CsLaIn₂Br₆ (R3, No. 146), neutral La-on-In antisite (site 1 of 2), 40-atom cell, from the pure elements / HSE06 hybrid DFT (remark: doubtful: it includes the strain energy of another functional's geometry) / energy of formation: -0.75 eV
Mn₃ZnF₈ (C222, No. 21), neutral F vacancy (site 1 of 3), 36-atom cell, from the pure elements / HSE06 hybrid DFT (remark: not the ground state) / energy of formation: 5.64 eV
ScPdZn₄ (F4̄3m, No. 216), neutral Pd-on-Sc antisite, 24-atom cell, from the pure elements / r²SCAN+SOC / energy of formation: -0.09 eV
Y₄Ru₃Rh (P4/mmm, No. 123), neutral Rh vacancy, 32-atom cell, from the pure elements / rev-vdW-DF2 (remark: doubtful: it includes the strain energy of another functional's geometry) / energy of formation: 1.69 eV
WMo₂Ru₅ (Fmm2, No. 42), neutral Ru-on-Mo antisite, 32-atom cell, from the pure elements / MACE-MPA-0 (machine-learned potential) / energy of formation: -0.16 eV
CsCuCdSe₂ (C2/m, No. 12), neutral Cs vacancy, 30-atom cell, from the pure elements / AM05 (remark: doubtful: it includes the strain energy of another functional's geometry) / energy of formation: 2.73 eV
VRuCoSi₃ (R3m, No. 160), neutral vanadium self-interstitial, 24-atom cell, from the pure elements / HSE06 hybrid DFT (remark: doubtful: it includes the strain energy of another functional's geometry) / energy of formation: -2.12 eV
CdIn2SnO6 (R3), neutral Cd-on-In antisite (site 2 of 2), 30-atom cell, from the pure elements / HSE06 hybrid DFT (remark: doubtful: it includes the strain energy of another functional's geometry) / energy of formation: 3.78 eV
MgCd₃STe₃ (R3m, No. 160), neutral Te vacancy (next to 1 Cd and 3 Mg), 32-atom cell, from the pure elements / MACE-MPA-0 (machine-learned potential) / energy of formation: 3.11 eV
AgCuIn₂Se₂Te₂ (C2, No. 5), neutral Te vacancy, 32-atom cell, from the pure elements / r2SCAN meta-GGA / energy of formation: 2.06 eV
SrTa₃O₆ (R3m, No. 160), neutral Ta vacancy, 50-atom cell, from the pure elements / vdW-DF-C09 (remark: doubtful: it includes the strain energy of another functional's geometry) / energy of formation: 0.37 eV
AgAuAl₂O₄ (P6̄m2, No. 187), neutral Ag-on-Al antisite, 32-atom cell, from the pure elements / SOGGA / energy of formation: 8.56 eV
NiAs-type MgSe (P63/mmc), neutral Se interstitial, 36-atom cell, Se-rich / PET-OMat-S (machine-learned potential) / energy of formation: 2.19 eV
Pd₄Cu₃As (I4/mmm, No. 139), neutral As vacancy, 32-atom cell, from the pure elements / DFT-LDA / energy of formation: 1.57 eV
YScIn2N4 (Cmmm), neutral Sc-on-Y antisite, 32-atom cell, from the pure elements / HSE06 hybrid DFT (remark: doubtful: it includes the strain energy of another functional's geometry) / energy of formation: -0.25 eV
Mg6Pd5Sn (C2/m), neutral N interstitial, 24-atom cell, from the pure elements / PET-OMAD-S (machine-learned potential) (remark: doubtful: it relaxed to a cell whose proportions differ from the given one's by over 8%) / energy of formation: 0.66 eV
Ti₃AuH₃ (Pm3̄n, No. 223), neutral Au vacancy, 28-atom cell, from the pure elements / DFT (PBEsol) / energy of formation: 3.76 eV
Zr₄AlN₂ (Cmcm, No. 63), neutral Zr vacancy (3-fold site), 28-atom cell, from the pure elements / MACE-MPA-0 (machine-learned potential) / energy of formation: 2.48 eV
Pb₂SeTe (I4₁/amd, No. 141), neutral Pb vacancy, 32-atom cell, from the pure elements / DFT (PBEsol) (remark: doubtful) / energy of formation: 1.97 eV
ZrTiGeSi₃ (C222₁, No. 20), neutral Zr-on-Si antisite (14-fold site), 36-atom cell, from the pure elements / PET-OMAD-S (machine-learned potential) / energy of formation: 0.73 eV
YWN3 (Cmcm), neutral N vacancy (4-fold site), 30-atom cell, from the pure elements / HSE06 hybrid DFT (remark: doubtful: it includes the strain energy of another functional's geometry) / energy of formation: 3.23 eV
Si2CGe (Pmc21), neutral Ge-on-Si antisite (site 3 of 4), 32-atom cell, from the pure elements / DFT (PBEsol) / energy of formation: 0.43 eV
Ba₂Sc₂Sb₂P (I4/mmm, No. 139), neutral Sc-on-Sb antisite, 35-atom cell, from the pure elements / r²SCAN+SOC / energy of formation: 4.59 eV
Sc4In3AlN8 (Pm), neutral Al-on-In antisite (site 2 of 3), 32-atom cell, from the pure elements / r²SCAN+rVV10 / energy of formation: -2.14 eV